Simulation summary

| Crystal | Functional | Remark | Result |
|---|---|---|---|
| Os-rich antiphase domain boundary on (1 0 0), displacement 1/2[1 -1 1], in CsCl-type OsAl | DFT (r2SCAN) | not checked against measurements | APB formation energy per unit area, elemental Al as the reservoir 1.964 J/m^2 |
| a fault with a vector of about [0.66 -0.34 0.19], which began as the Al-rich antiphase boundary on (1 1 1) with displacement vector 1/2[1 -1 1] in CsCl-type RhAl | DFT (r2SCAN) | not checked against measurements; it slid to another displacement vector as it relaxed | APB formation energy per unit area, elemental Al as the reservoir 0.161 J/m^2 |
| Al-rich antiphase domain boundary on (1 0 0), displacement 1/2[1 -1 1], in CsCl-type RuAl | RPBE | not checked against measurements | APB formation energy per unit area, elemental Al as the reservoir -1.195 J/m^2 |
| antiphase boundary on (1 0 0) with displacement vector 1/3[0 0 1] in C11b MoSi2 | RPBE | not checked against measurements | antiphase boundary energy 1.978 J/m^2 |
| Ni-rich antiphase domain boundary on (1 1 1), displacement 1/2[1 -1 1], in CsCl-type NiAl | DFT (PBEsol) | not checked against measurements | APB formation energy per unit area, elemental Al as the reservoir 1.725 J/m^2 |
| a fault with a vector of about [0.6 -0.7 0.5], which began as the Ir-rich antiphase boundary on (2 1 0) with displacement vector 1/2[1 -1 1] in CsCl-type IrAl | RPBE | not checked against measurements; it slid to another displacement vector as it relaxed | APB formation energy per unit area, elemental Al as the reservoir 2.300 J/m^2 |
| the a fault with a vector of about [0.57 -0.57 0.57], which began as the antiphase boundary on (1 2 1) with displacement vector 1/2[1 -1 1] in CsCl-type ScAl | DFT (r2SCAN) | not checked against measurements; it slid to another displacement vector as it relaxed | antiphase boundary energy 0.472 J/m^2 |